When a neutral Ge interstitial in La3AgAl3Ge2 (P31m) (27-atom cell, from the pure elements) is calculated with N12 (remark: doubtful: it includes the strain energy of another functional's geometry), the defect formation energy is 0.40 eV.
We ran DFT-r2SCAN on a neutral Zr vacancy (V_Zr) (next to 6 Se) in trigonal PtSe2Te2Zr (P3m1) (relative to the pure elements, supercell of 36 atoms) (remark: doubtful: it includes the strain energy of another functional's geometry) and found that its defect formation energy is 6.53 eV.
We ran SevenNet-0 (machine-learned potential) on a neutral Hf vacancy (V_Hf) in monoclinic C2Hf2N5Ti5 (C2/m) (relative to the pure elements, supercell of 42 atoms) and found that its defect formation energy is 4.34 eV.
We ran DFT-r2SCAN on a neutral Cd vacancy (V_Cd) in orthorhombic potassium cadmium fluoride KCd2F5 (Immm) (relative to the pure elements, supercell of 32 atoms) and found that its defect formation energy is 8.54 eV.
We ran r2SCAN+SOC on a neutral native P interstitial (P_i) in monoclinic tantalum niobium phosphide TaNb2P3 (Cm) (relative to the pure elements, supercell of 48 atoms) (remark: doubtful: it includes the strain energy of another functional's geometry) and found that its defect formation energy is 3.39 eV.
We ran optB88-vdW on a neutral Ta-on-W antisite defect (Ta_W) (site 2 of 2) in trigonal tantalum tungsten tin sulfide TaW2SnS8 (P3m1) (relative to the pure elements, supercell of 36 atoms) (remark: doubtful: it includes the strain energy of another functional's geometry) and found that its defect formation energy is -1.05 eV.
When a neutral Ga-on-Ge antisite in La3FeGa3Ge2 (P31m) (27-atom cell, from the pure elements) is calculated with PET-OMat-S (machine-learned potential), the defect formation energy is 0.50 eV.
When a neutral Ba vacancy (V_Ba) in monoclinic BaH4O4P2 (P2/c) (relative to the pure elements, supercell of 44 atoms) is calculated with rev-vdW-DF2 (remark: doubtful: it relaxed to a cell whose proportions differ from the given one's by over 8%), the defect formation energy is 11.16 eV.
When a neutral O interstitial in BaCoO3 (R-3m) (30-atom cell, from the pure elements) is calculated with DFT-PBEsol, the defect formation energy is 1.22 eV.
When a neutral Se-on-S antisite defect (Se_S) (site 1 of 3) in rhombohedral Al2S5SeZn3 (R3) (relative to the pure elements, supercell of 33 atoms) is calculated with SevenNet-l3i5 (machine-learned potential), the defect formation energy is 0.37 eV.
When a neutral Mo vacancy (V_Mo) (site 2 of 2) in monoclinic Mo-Ru-Rh-Co compound MoRuRhCo (Pm) (relative to the pure elements, supercell of 32 atoms) is calculated with PET-OMat-S (machine-learned potential), the defect formation energy is 2.96 eV.
When a neutral Co vacancy (V_Co) in tetragonal Rh-Co-Al compound Rh2CoAl3 (P4/mmm) (relative to the pure elements, supercell of 24 atoms) is calculated with DFT (LDA) (remark: doubtful), the defect formation energy is 1.44 eV.
We ran PET-OMat-S (machine-learned potential) on a neutral Ru vacancy (Vac_Ru) in tetragonal vanadium ruthenium silicide V5RuSi2 (P-4m2) (relative to the pure elements, supercell of 32 atoms) and found that its defect formation energy is 3.24 eV.
When neutral interstitial H (H_i) in monoclinic rubidium chromium chloride RbCrCl3 (C2/c) (relative to the pure elements, supercell of 40 atoms) is calculated with GAM (remark: not the ground state; doubtful: it includes the strain energy of another functional's geometry), the defect formation energy is 1.35 eV.
When a neutral Sr vacancy (V_Sr) (4-fold site) in rhombohedral strontium tantalum oxide Sr3Ta2O8 (R-3m) (relative to the pure elements, supercell of 52 atoms) is calculated with DFT-r2SCAN (remark: doubtful: the cell's symmetry or starting geometry may have kept it from a lower structure), the defect formation energy is 9.84 eV.
When a neutral O vacancy (V_O) (5-fold site) in tetragonal Ba2CaCu2O6Zn (P4/mmm) (relative to the pure elements, supercell of 48 atoms) is calculated with vdW-DF2 (remark: doubtful: it includes the strain energy of another functional's geometry), the defect formation energy is 3.58 eV.